Computed values

Formula, Space group, Case, Theory, Calculated band gap [eV], lab value
SrCa3O4, C2/m, "(010) slab, 3.4 Å slab", HSE06@PBE, 3.58, -
HfZrO4, P21, "(100) surface, 10.2 Å film", PBE, 3.52, -
LaAg, Pm-3m, -, LAK, 0.00, "band gap = 0 eV (a metal, no gap)"
Pd3Cu, I4/mmm, "(100) slab, 5.7 Å slab", PBEsol, 0.00, -
CoPt, R-3m, -, r2SCAN, 0.00, "CoPt (phase not stated): band gap = 0 eV (metallic, no gap)"
Hg2SeTe, P3m1, "(11-20) slab, 9.1 Å slab", HSE06, 1.33, -
TaNbN, P4/nmm, "(100) slab, 7.8 Å slab", PBE, 0.00, -
zinc-blende InP, F-43m, "(110) surface, 10.4 Å film", PW91, 1.06, "bulk InP (cubic (-43m), F-43m): band gap = 1.35 eV"
ilmenite-type LiNbO3, R-3, -, PBE, 4.00, LiNbO3 (R3c): band gap = 4.19 eV (ultraviolet reflectivity)
yttrium tantalate, I-4m2, -, HSE06@PBE, 4.44, YTaO4 (phase not stated): optical gap = 5.0 eV (luminescence excitation spectrum)
1T-hafnium diselenide, P-3m1, -, r²SCAN+D3(BJ), 0.82, band gap = 1.13 eV
cotunnite-type strontium hydride, -, "(001) slab, 18.0 Å slab", optB88-vdW, 3.18, -